DFT results

At the r2SCAN+rVV10 level, Tc3Nb3Cs2S6 (P-6) shows a volume of 23.7 Å³ per atom.